First-principles data

formula & method & result \\
\hline
a Σ3(112) grain boundary in Mo with S in hole 3 & LDA (SIESTA, on a learned potential's structure, single-ζ) & RA product 1.245 fΩ m² \\
Σ13(510) GB in W with B_i (site 1) + B_i (site 3) & LDA (VASP, on a learned potential's structure) & segregation energy per defect -3.29 eV \\
S hopping along Si²⁺-O-Ge(for Si⁴⁺) at a Si(001)/SiO2 interface, model A (across 15: Si-O-Si 142°) & PET-MAD (a learned potential) & form. energy w.r.t. the atom in c-Si 1.72 eV; hop reaction energy (E$_{FS}$ − E$_{IS}$) -0.172 eV \\
a-Ti$_{0.33}$(Si,Ge)0.67/Si$_{0.5}$Ge$_{0.5}$ junction (sample 3) with one Ge atom of the amorphous film (site 5, next to 3 Ti and 2 Si) replaced by P & a tunnelling model on HSE06 with spin–orbit coupling & log10 of the specific contact resistance in Ω cm² -8.84 \\
O* on the Tc(0001)-supported Mo monolayer & PET-MAD (a learned potential) & O chemisorption energy at 1/4 ML -5.44 eV; E$_{ads}$(O) from 1/4 to 1/2 ML -4.94 eV; ΔE$_{ads}$(O, 1/2 → 1 ML) -4.57 eV; out-of-plane O vibration frequency at 1/4 monolayer 535 cm⁻¹ \\
P jump from Si³⁺ to Si⁴⁺ via bridging O in amorphous SiO$_2$ with an O vacancy (across bridge 1, ∠Si–O–Si = 115°) & HSE06 hybrid DFT & form. energy w.r.t. the atom in c-Si 2.32 eV; hop reaction energy (E$_{FS}$ − E$_{IS}$) 0.247 eV; activation barrier E$_a$ for the diffusion jump 1.61 eV \\
P substituting for Si in plane 2 (site 4, 4 Si neighbors) at the a-Pt$_{0.50}$Si$_{0.50}$/Si interface, sample 2 & a tunnelling model on r2SCAN (VASP, relaxed) & log10 of the specific contact resistance in Ω cm² -9.23 \\
atomic oxygen on a +1% strained Rh(111) surface & PET-MAD (a learned potential) & O chemisorption energy at 1/4 ML -3.02 eV; E$_{ads}$(O) from 1/4 to 1/2 ML -2.48 eV; ΔE$_{ads}$(O, 1/2 → 1 ML) -1.46 eV; out-of-plane O vibration frequency at 1/4 monolayer 504 cm⁻¹ \\
As substituting for Si in plane 4 (site 1, 4 Si neighbors) at the a-Ti$_{0.50}$Si$_{0.50}$/Si interface, sample 6 & r2SCAN (VASP, unrelaxed) & E$_{seg}$ relative to the bulk -0.269 eV; electron barrier height shift -0.643 eV \\
O-covered Re–Ti–Re(0001) surface under a strain of +6.5% & PET-MAD (a learned potential) & O chemisorption energy at 1/4 ML -5.40 eV; E$_{ads}$(O) from 1/4 to 1/2 ML -4.83 eV; ΔE$_{ads}$(O, 1/2 → 1 ML) -3.49 eV; out-of-plane O vibration frequency at 1/4 monolayer 452 cm⁻¹ \\
a (10-14) grain boundary in Ru with C in hole 1 & PET-MAD (a learned potential) & segregation energy per defect -1.26 eV; interfacial energy of the grain boundary 0.817 J/m^2; excess volume 0.354 Å \\
Al hopping along Si⁰-Si²⁺-O at a rough Si(001)/SiO2 interface (entry 8: Si-Si 2.30 Å, Si-O-Si 132°) at +2.0% strain with charge +2 & PET-MAD (a learned potential) & hop reaction energy (E$_{FS}$ − E$_{IS}$) -0.940 eV; activation barrier E$_a$ for the diffusion jump 0.583 eV \\
As substituting for Si in plane 2 (site 4, 4 Si neighbors) at the a-Ni$_{0.50}$Si$_{0.50}$/Si interface, sample 4 & PET-MAD (a learned potential, unrelaxed) & E$_{seg}$ relative to the bulk -0.293 eV \\
W Σ5(310) GB with interstitial P (site 1) and Si substituting for W at the large-volume site in the 2× supercell & LDA (CP2K, on a learned potential's structure) & RA product 1.515 fΩ m² \\
sample 13 of Si$_{0.5}$Ge$_{0.5}$ contacted by amorphous Ti$_{0.50}$(Si,Ge)0.50 with the Si atom at site 2 of plane 3 (adjacent to 1 Ge and 3 Si) replaced by Ga & a tunnelling model on HSE06 (our DFT code, unrelaxed) & log10 of the specific contact resistance in Ω cm² -9.13 \\
Σ11(113) GB in Cu with two C interstitials (sites 1 and 3) in a 4× supercell & PET-MAD (a learned potential) & segregation energy per defect -0.541 eV; interfacial energy of the grain boundary -0.0663 J/m^2; excess volume 0.424 Å \\
silicon migration pathway O–Si(IV)–O at the interface between (001) silicon and SiO$_2$ (model A, around site 12, 136° and 139° Si–O–Si angles) & PET-MAD (a learned potential) & form. energy w.r.t. the atom in c-Si 2.71 eV; hop reaction energy (E$_{FS}$ − E$_{IS}$) 2.03 eV \\
ClH$_2$Si–F bond activation via AlF insertion & OrbMol (a learned potential, on PBE0 structures) & E(separated reactants) − E(complex) 18.43 kJ/mol; barrier to insertion 87.66 kJ/mol; reaction energy ΔE -76.47 kJ/mol \\
a Σ3(112) grain boundary in Ir with S in hole 1 & r2SCAN meta-GGA & segregation energy per defect -0.952 eV; interfacial energy of the grain boundary 0.105 J/m^2; excess volume 0.875 Å; RA product 0.8458 fΩ m² \\
the insertion of AlH into H3Si-OCH3 & OrbMol (a learned potential, on PBE0 structures) & E(separated reactants) − E(complex) 44.42 kJ/mol; barrier to insertion 26.71 kJ/mol; reaction energy ΔE -148.38 kJ/mol \\
W Σ3(111) GB + H (interstitial, site 1) & r2SCAN meta-GGA & segregation energy per defect -1.12 eV; interfacial energy of the grain boundary 1.58 J/m^2; excess volume 0.385 Å; RA product 1.402 fΩ m² \\
Σ5(310) grain boundary in copper with silicon segregated to interstitial site 1 & PET-MAD (a learned potential) & segregation energy per defect -0.0025 eV; excess volume 0.792 Å \\
wide model 9 of the a-Ti$_{0.50}$(Si,Ge)0.50/Si$_{0.5}$Ge$_{0.5}$ interface with Sn_Ge in plane 2 (site 5, first shell of 3 Ge and 1 Si) & a tunnelling model on r2SCAN (VASP, relaxed) & log10 of the specific contact resistance in Ω cm² -8.85 \\
B_Ge defect (layer 1, site 5, nearest neighbors 4 Ti + 2 Ge) in wide sample 9 of the a-Ti$_{0.50}$(Si,Ge)0.50/Si$_{0.5}$Ge$_{0.5}$ contact & r2SCAN (VASP, relaxed, force limit: 0.01, k points: 3) & E$_{seg}$ relative to the bulk 0.198 eV; electron barrier height shift 0.117 eV; volume change on adding the dopant -7.07 Å^3 \\
a (10-13) grain boundary in Ru with O in hole 1 and O for its roomy atom and its tight atom taken out & PET-MAD (a learned potential) & segregation energy per defect -1.09 eV; interfacial energy of the grain boundary -0.107 J/m^2; excess volume 1.62 Å \\
S at film void site 3 (neighbors Ti ×3, Ge ×1, Si ×3) in a-Ti$_{0.50}$(Si,Ge)0.50/Si$_{0.5}$Ge$_{0.5}$ contact stack sample #10 & HSE06 (VASP, unrelaxed) & E$_{seg}$ relative to the bulk 2.16 eV; electron barrier height shift 0.000510 eV \\
atom of antimony moving along the Si(III)-O-Si(IV) bridge (no. 19, bridging angle 143°) at the model A interface of silicon (110) and SiO$_2$ under an applied strain of -1.2% & HSE06 hybrid DFT & form. energy w.r.t. the atom in c-Si 4.12 eV; hop reaction energy (E$_{FS}$ − E$_{IS}$) -1.83 eV; activation barrier E$_a$ for the diffusion jump 0.199 eV \\
Ru (11$\bar{2}$4) GB with B interstitials at sites 1 and 2 & r2SCAN (CP2K, on a learned potential's structure) & RA product 0.6478 fΩ m² \\
Ru (10$\bar{1}$1) grain boundary with S at interstitial site 3 & PET-MAD (a learned potential) & segregation energy per defect -0.218 eV; interfacial energy of the grain boundary 0.134 J/m^2; excess volume 1.04 Å \\
Si(001)/SiO$_2$ interface (model A, +0.7% strain) with Ge hopping along the O–Si⁴⁺–O segment around site 18 (Si–O–Si bond angles: 144°, 154°) & PET-MAD (a learned potential) & form. energy w.r.t. the atom in c-Si 3.11 eV; activation barrier E$_a$ for the diffusion jump 1.36 eV \\
wide model 6 of the a-Ti$_{0.50}$(Si,Ge)0.50/Si$_{0.5}$Ge$_{0.5}$ interface with Sb_Ge in plane 4 (site 6, first shell of 2 Ge and 2 Si) & r2SCAN meta-GGA & volume change on adding the dopant 7.79 Å^3; residual energy after dopant removal 0.00073 eV; magnitude of the residual volume change after removing the dopant 0.17 Å^3 \\
atomic oxygen on a +5% strained Re(0001) surface & BEEF-vdW (VASP) & O chemisorption energy at 1/4 ML -3.70 eV; E$_{ads}$(O) from 1/4 to 1/2 ML -3.58 eV; ΔE$_{ads}$(O, 1/2 → 1 ML) -3.14 eV; Φ(1/4 ML) − Φ(clean) 0.08 eV \\